r2SCAN run on HfFe8Si4 [Immm] finished: K0 = 168 GPa
r2SCAN+rVV10 run on Al3BN4 [Cm] finished: V/N = 9.2 Å³/atom
BEEF-vdW run on ZnAl3GeN5 [Cm] finished: V/N = 11.1 Å³/atom
r2SCAN+U run on NaV2O4 [Pmmn] finished: G = 43 GPa, modulus of elasticity in tension = 110 GPa
r2SCAN+rVV10 run on Rb2Sb3 [Fmmm] finished: E_f = -0.46 eV atom⁻¹
r2SCAN run on SmRuGe [P4/nmm] finished: K0 = 96 GPa
r2SCAN run on NaPd4 [I4/m], (312) surface finished: surface formation energy = 0.99 J/m²
r2SCAN+rVV10 run on TbEr3Br6 [P2/m] finished: ρ_calc = 6.56 g/cm3, ΔE vs. competing phases = -1 meV/atom